AlCr4Nb5 (1 0 1) (P4/mmm, No. 123), 12.2 Å film by r2SCAN meta-GGA -> magnetic moment 0.4 μB/atom
ZrTaCo3Ni (R3m) by EAM (force field) -> volume 13 Å³/atom
CuSr2 (0 1 0) (C2/m, No. 12), 6.4 Å film by r2SCAN+D3(BJ)-ATM (remark: doubtful) -> density of states within about 0.2 eV of the Fermi level 0.735 states/eV per atom
TiTa3Si4 (Cmc21, No. 36) by DFT (PBEsol) -> density of states within about 0.4 eV of the Fermi level 0.520 states/eV per atom, energy of mixing from TiSi and TaSi in the Pnma structure -15.46 meV/atom
Ni3TlO6 (0 1 0) (C2/m, No. 12), 12.7 Å film by r2SCAN+rVV10 -> ionization potential 5.7 eV
Ni4BaO8 (R-3m, No. 166), Co at the Ni position (site 1 of 2), 25% Co by optB88-vdW -> density of states within about 0.4 eV of the Fermi level 0.587 states/eV per atom, spin polarisation near the Fermi level 35.03 %, net spin moment of the cell 0.959 μB, largest spin moment on one atom 0.238 μB
Mn2Co3CuNi2 (Fmmm) by PBEsol+DMFT -> largest lasting moment of a d shell in the paramagnet 2.931 μB, largest instantaneous moment of a d shell 3.256 μB
MoTa3 (Pmma, No. 51), neutral missing Ta atom (site 1 of 3), 32-atom cell by HSE06 hybrid DFT -> density of states within about 0.4 eV of the Fermi level 0.831 states/eV per atom
WZn2O4 (0 0 1) (C2/c, No. 15), 6.5 Å film by HSE06 hybrid DFT (remark: doubtful: the cells may differ in a second way, such as a distortion that only some of them made, so their differences needn't come from the stated change) -> calculated band gap 2.6 eV
Al2Cu2Ca (I4/mmm, No. 139), neutral missing Cu atom (4-fold site), 30-atom cell by HSE06 hybrid DFT -> density of states within about 0.4 eV of the Fermi level 0.381 states/eV per atom
CdHg2Se2Te (Cmc21), (110) surface, 6.6 Å film by DFT (PBEsol) -> surface energy 0.2 J/m2
Al2B4N5P (P1), C substituting for N (site 2 of 3), 1 in 15 by r2SCAN meta-GGA -> calculated widest gap near the Fermi level 1.822 eV, calculated gap between filled and empty levels 0.000 eV
RhLa3Se2 (I4/mmm, No. 139) by r2SCAN meta-GGA -> density of states within about 0.2 eV of the Fermi level 0.712 states/eV per atom
IrZr2P (P21/m, No. 11) by rev-vdW-DF2 -> density of states within about 0.2 eV of the Fermi level 0.723 states/eV per atom
SnSe5 (C2/m, No. 12), two-dimensional crystal, 1 layer by rVV10 -> ionization potential 6.0 eV
CdAl4P4Se (R3m), neutral P-on-Al antisite (site 1 of 4), 40-atom cell, from the pure elements by OFR2 (remark: doubtful: it includes the strain energy of another functional's geometry) -> formation energy 3.0 eV
CrK3O8 (I-42m, No. 121), Rb at the K position (12-fold site), 1 in 6 by r2SCAN+rVV10 -> substitution energy 0.1 eV
As2SSe2 (P-1, No. 2) by r2SCAN+D3(BJ) -> calculated widest gap near the Fermi level 0.616 eV, calculated gap between filled and empty levels 0.616 eV [lab value: As2SSe2 (amorphous): optical gap 1.62 eV (298 K, photon energy where absorption coefficient is about 8 cm-1, optical transmission)]
Sn2Pb2SeTe3 (R-3m, No. 166) by DFT (PBEsol) (remark: without LO-TO splitting) -> highest zone-center phonon 134 cm-1
Ni3Sc2Si (P63/mmc, No. 194) by HSE06 hybrid DFT -> density of states within about 0.4 eV of the Fermi level 0.394 states/eV per atom
Ba2SiSe5 (Cm), neutral Se-on-Si antisite, 32-atom cell, from the pure elements by PET-MAD-S 1.6 (machine-learned potential) (remark: doubtful: the cell, or its vacuum, may be too small for this result) -> formation energy 2.5 eV
Y6Ge2Se3S (P-1, No. 2), neutral antisite S on the Ge sublattice, 36-atom cell by r2SCAN meta-GGA -> mean outward shift of the defect site's first shell of neighbours 0.001 Å, largest shift of a host atom 0.046 Å
Ni4IrCa2Sb3 (C222, No. 21), Ge at the Sb position (4-fold site), 1 in 9 by HSE06 hybrid DFT -> density of states within about 0.4 eV of the Fermi level 0.605 states/eV per atom
Zn2AlIn2MnS8 (C2/m) by BLYP (remark: doubtful: it includes the strain energy of another functional's geometry) -> energy of mixing from Zn2In3MnS8 and Zn2Al3MnS8 in the R-3m structure 13.23 meV/atom
RuRhTe4 (P21/c), (010) surface, 12.8 Å film by DFT (PBEsol) -> surface energy 0.8 J/m2
Ba6PtS5 (C2/m), (010) surface, 13.4 Å film by rev-vdW-DF2 -> calculated band gap 1.7 eV
VCr3 (Cmcm), (001) surface, 6.0 Å film by optPBE-vdW (remark: doubtful: it includes the strain energy of another functional's geometry) -> surface energy 3.3 J/m2
NbTa5Si4 (P4/m, No. 83) by r2SCAN meta-GGA -> density 11.74 g/cm³, mean distance to the nearest neighbour 2.532 Å, lattice constant a 6.691 Å, lattice constant c 3.505 Å, mean distance from Nb to its 4 nearest neighbours 2.627 Å, mean distance from Ta to its 4 nearest neighbours 2.632 Å
ScIBr (P21/m, No. 11), two-dimensional crystal, 2 layers by HSE06+D3(BJ) (remark: doubtful: the cells may differ in a second way, such as a distortion that only some of them made, so their differences needn't come from the stated change) -> density of states within about 0.2 eV of the Fermi level 0.530 states/eV per atom
WV6Ge (Pm-3, No. 200), Mo at the W position, 1 in 4 by DFT (PBEsol) -> substitution energy 0.0 eV
PdRuAs (1 1 0) (F-43m, No. 216), 10.1 Å film by HSEsol+SOC -> density of states within about 0.2 eV of the Fermi level 0.419 states/eV per atom
B20 cobalt monosilicide (P213, No. 198), Cd at the Si position, 1 in 16 by AM05 -> largest spin moment on one atom 0.002 μB